Task: estimate the DD-r2SCANH result for Te substituting for Cl in CdC4N2H4Cl2 (C2/m) (1 in 4).
Answer: calculated energy gap between occupied and unoccupied states 2.959 eV, total magnetization of the cell 1 μ_B and largest local spin magnetic moment μ_spin 0.620 μ_B

Q: What does LDA give for the (001) surface of Ru4Ni3 (C2/m) (22.8 Å film)?
A: The work function φ is 4.72 eV.

Task: estimate the HSE06 result for the (0001) surface of TaRh3 (P63/mmc) (13.3 Å film).
Answer: N(E) within ~0.2 eV of E_F 0.650 states/eV per atom

Task: estimate the r2SCAN+SOC result for the (11-20) surface of Ru (R-3m) (6.7 Å film).
Answer: N(E) within ~0.2 eV of E_F 1.225 states/eV per atom

Task: estimate the HSE12 result for a (112̄0) slab of ordered Mg₀.₅Zn₀.₅S (#156) (thickness t = 3.9 Å).
Answer: calculated energy gap 4.79 eV

Task: estimate the MACE-MPA-0 (machine-learned potential) result for HfZrRuRh (#216).
Answer: mean atomic volume 17.5 A^3/atom

Q: What does r2SCAN give for the point defect V_Pt⁰ in PtNi₄ (#87) (Ni-rich limit, 30-atom supercell)?
A: The energy of formation is 1.69 eV.

Task: estimate the HSE06 result for the point defect Sc_Mg in MgMoF₅ (#15) (1 out of 4) (remark: not the ground state; doubtful: the k-mesh, or the interpolation on it, may be too coarse).
Answer: calculated energy gap between occupied and unoccupied states 0.097 eV

Q: What does HSE06 give for the (101) surface of Mg4SnSb (P4/mmm) (7.8 Å film)?
A: The N(E) within ~0.2 eV of E_F is 0.152 states/eV per atom.

Q: What does LDA give for a (100) slab of ScCoBN (#129) (thickness t = 4.9 Å)?
A: The calculated energy gap is 0.00 eV.

Q: What does r2SCAN+D3(BJ)-ATM give for SbSeCl (C2/m)?
A: The formation energy is -0.63 eV atom⁻¹.

Q: What does optB88-vdW give for ScZrRuIr (F-43m)?
A: The Poisson's ratio from the Hill-averaged bulk and shear moduli is 0.312, the polycrystalline longitudinal sound velocity is 5.212 km s⁻¹, the isotropic aggregate V_S is 2.723 km s⁻¹ and the elastic Debye temperature θ_D is 352.1 K.

Task: estimate the BLYP result for the point defect Br_S (5-fold site) in Mn₂SnS₄ (#65) (1 out of 16) (remark: doubtful: it includes the strain energy of another functional's geometry).
Answer: ΔE_sub -0.15 eV

Q: What does PBEsol give for a (112̄0) slab of TiCu₂Al₄ (#160) (thickness t = 7.0 Å)?
A: The N(E) within ~0.2 eV of E_F is 0.595 states/eV per atom.

Task: estimate the revTPSS result for the point defect Pd_Ir in Y₃Ir₂RhZn₃ (#189) (25% Pd substitution).
Answer: N(E) within ~0.4 eV of E_F 0.542 states/eV per atom

Task: estimate the r2SCAN result for a (001) slab of VSiO₃ (#15) (thickness t = 5.0 Å) (remark: not the ground state).
Answer: average nearest-neighbor distance 1.705 Å, slab thickness between the outermost nuclei 3.402 Å and shortest interatomic distance 1.589 Å

Q: What does rVV10 give for the point defect V_Cl⁰ in Li₂TeCl₆ (#162) (supercell size: 27 atoms, reference: pure elements)?
A: The energy of formation is 2.14 eV.

Task: estimate the r2SCAN result for Li substituting for Mn in L12 MnPt3 (Pm-3m) (1 in 8).
Answer: ΔE_sub 0.45 eV

Task: estimate the BLYP result for a (101̄1) slab of 2H-metallic silver (thickness t = 6.6 Å) (remark: doubtful: it includes the strain energy of another functional's geometry).
Answer: surface energy σ 0.55 J/m^2
As measured, Ag (Fm-3m) has a mean surface energy of 1.1 J/m² (at the melting point).

Task: estimate the PBEsol result for Sc₆Sn₂N (#225).
Answer: K_0 87 GPa

Q: What does PBEsol give for the point defect V_Co⁰ in MnRuCoSi (#216) (supercell size: 32 atoms, reference: pure elements)?
A: The energy of formation is 1.46 eV.

Q: What does HSE06 give for the point defect Oᵢ⁰ in La₃Zn₂Sn₂ (#71) (supercell size: 35 atoms)?
A: The N(E) within ~0.4 eV of E_F is 0.585 states/eV per atom.

Q: What does vdW-DF2 give for a neutral Li interstitial in Cs2RbFeF6 (Fm-3m) (30-atom cell, from the pure elements) (remark: doubtful: it includes the strain energy of another functional's geometry)?
A: The energy of formation is -2.07 eV.

Q: What does r2SCAN give for a (001) slab of WTi₃O₈ (#71) (thickness t = 10.0 Å)?
A: The average nearest-neighbor distance is 1.906 Å, the slab thickness between the outermost nuclei is 9.127 Å and the shortest interatomic distance is 1.805 Å.

Q: What does TM give for the point defect Ge_Al in Hf₃Rh₂Al₃ (#189) (1 out of 9)?
A: The N(E) within ~0.4 eV of E_F is 0.467 states/eV per atom.

Q: What does PBEsol give for KRb₂Ag₃O₆ (#10) (remark: doubtful)?
A: The one-third of the trace of the high-frequency dielectric tensor is 5.017 and the direction-averaged n(0) is 2.240.

Task: estimate the SG4 result for the point defect Oᵢ⁰ in HfIrRh₂ (#123) (supercell size: 32 atoms).
Answer: N(E) within ~0.4 eV of E_F 0.782 states/eV per atom

Task: estimate the PBEsol result for Ca₂ScTaO₆ (#225).
Answer: mean atomic volume 12.7 A^3/atom

Task: estimate the PBEsol result for a (110) slab of Hf₅Te₄ (#87) (thickness t = 7.5 Å).
Answer: N(E) within ~0.2 eV of E_F 0.378 states/eV per atom

Task: estimate the BEEF-vdW result for a (001) slab of Pd₆NiIn₅ (#71) (thickness t = 6.5 Å).
Answer: N(E) within ~0.2 eV of E_F 0.488 states/eV per atom

Task: estimate the r2SCAN+D3(BJ) result for TaMo₃Se₆Te₂ (#8).
Answer: formation energy -0.65 eV atom⁻¹

Task: estimate the r2SCAN+SOC result for a (112̄0) slab of CdInAsS (#160) (thickness t = 10.6 Å).
Answer: electron affinity 4.13 eV